r2SCAN predicts that cadmium metagermanate [C2/c] has a mean electron mass of 0.29 electron masses. r2SCAN+rVV10 gives NbHTeSe [R3m] a mean electron mass of 0.55 electron masses. r2SCAN+U+rVV10 gives Ti2IBrCl2 [Pmn21] a mean electron mass of 8.00 electron masses. r2SCAN+U gives K₂RaMnV₂O₈ [P3̄m1] a mean electron mass of 3.60 electron masses. r2SCAN+rVV10 predicts that IrWTe₄ [Cm] has a mean electron mass of 1.20 electron masses. r2SCAN gives FrAgH₂ [Fd3̄m] a mean electron mass of 0.25 electron masses. r2SCAN+U+rVV10 predicts that NiCo₃O₈ [R3̄m] has a mean electron mass of 4.50 electron masses. r2SCAN+rVV10 gives HgCdS₂ [P2₁/m] a mean electron mass of 0.20 electron masses. r2SCAN predicts that ThTa₄O₁₂ [I4/mmm] has a mean electron mass of 0.52 electron masses. r2SCAN predicts that BiNF₃ [C2/c] has a mean electron mass of 4.00 electron masses. r2SCAN predicts that FrRbSO4 [P3m1] has a mean electron mass of 0.43 electron masses. r2SCAN+rVV10 gives CuSeO₄·5H₂O [P1̄] a mean electron mass of 37.00 electron masses.